r2SCAN+rVV10 gives a free-standing HfO$_2$ slab (parent phase: polar orthorhombic Pca21, orientation: (001), cation layers: 4) (polar axis c, with 1 × (F⁻ added on the positive face and O replaced by F on the negative face) per 26 Å² cell) (remark: not checked against measurements; the k-mesh can miss a band edge) a χ (bulk CBM, P⁺ surface) of 1.92 eV and an electron affinity from the bulk CBM at the negative polar surface of 3.01 eV.

one-shot HSE06 on r2SCAN+rVV10 orbitals and geometries gives a free-standing (100) film of 8 cation layers cut from antipolar orthorhombic (Pbca) ZrO2 (indexed on a 10.1 × 5.3 × 5.1 Å cell, bare) (remark: not checked against measurements; the k-mesh can miss a band edge) a χ (bulk CBM, two-surface average) of 2.92 eV.

HSE06 on r2SCAN+rVV10 geometries predicts that a free-standing Hf$_{0.5}$Zr$_{0.5}$O$_2$ slab (parent phase: polar orthorhombic Pca21, orientation: (100), cation layers: 8) (polar axis c, Hf and Zr in alternate planes, bare) (remark: not checked against measurements; the k-mesh can miss a band edge) has a χ (bulk CBM, P⁺ surface) of 2.88 eV and an electron affinity from the bulk CBM at the negative polar surface of 3.18 eV.